ordered Sn0.125Ge0.875Te (R3m), electron carriers / r²SCAN+SOC (remark: The undoped crystal's own electrons and holes change the coefficient by 10 μV/K or more up to 10¹⁹ per cm³ at 600 K and up to 10¹⁹ at 900 K, and the second set's often at heavier doping and lower temperature too. Those values, of which some even have their sign reversed, hang on the gap, and on giving electrons and holes the same relaxation time. r2SCAN usually makes a gap too narrow. HSE06 gives these bands a gap of 0.53 eV) / peak relaxation-time-normalized power factor at 300 K: 24 ×10¹⁰ W/(m K² s) / peak relaxation-time-normalized power factor at 600 K: 85 ×10¹⁰ W/(m K² s) / peak relaxation-time-normalized power factor at 900 K: 160 ×10¹⁰ W/(m K² s)
AsMg2P3Sn2 (C2), holes in the valence band / HSE06+SOC / maximum PF/τ at 300 K with a Seebeck coefficient of at least 100 μV/K in magnitude: 11 ×10¹⁰ W/(m K² s)
N2SiSr (P21/c), electron carriers / HSE06+SOC / peak relaxation-time-normalized power factor at 300 K: 5.8 ×10¹⁰ W/(m K² s) / peak relaxation-time-normalized power factor at 600 K: 16 ×10¹⁰ W/(m K² s) / peak relaxation-time-normalized power factor at 900 K: 28 ×10¹⁰ W/(m K² s)
Rb2C6O4Br2·2H2O (P21/c), holes in the valence band / HSE06+SOC / peak relaxation-time-normalized power factor at 300 K: 15 ×10¹⁰ W/(m K² s) / peak relaxation-time-normalized power factor at 600 K: 15 ×10¹⁰ W/(m K² s) / peak relaxation-time-normalized power factor at 900 K: 12 ×10¹⁰ W/(m K² s)